DFT-PBEsol run on SrAgO2 in C2/m, No. 12 finished: mean atomic volume = 15.2 Å³ per atom
DFT-PBEsol run on Ir2Ni(001) surface in Pnma, No. 62, 11.8 Å slab finished: calculated bandgap energy = 0.00 eV
DFT (r2SCAN) run on Sc5SeS5(010) surface in P-1, No. 2, 10.9 Å slab finished: DOS within ~0.2 eV of E_F = 0.378 states/eV per atom
DFT-PBEsol run on Fe13Ga3 in Amm2, Ge substituting for Ga (next to 12 Fe and 2 Ga), 1 in 6 finished: substitution energy E_sub = -0.07 eV
DFT (LDA) run on Ti3C2N in Immm, (010) surface, 6.4 Å film finished: workfunction = 4.07 eV
hybrid DFT (HSE06) run on wurtzite indium phosphide, Mo(In), 1/18 substitution finished: calculated E_gap (HOMO-LUMO) = 0.000 eV, M_tot per cell = 1 μ_B, largest atomic spin magnetic moment = 0.735 μ_B
hybrid DFT (HSE06) run on Rh2Pt in P-3m1, Al substituting for Pt, 1 in 9 finished: substitution energy E_sub = -3.04 eV
DFT (r2SCAN) run on LaAu4(001) surface in I4/mmm, No. 139, 9.7 Å slab finished: workfunction = 3.83 eV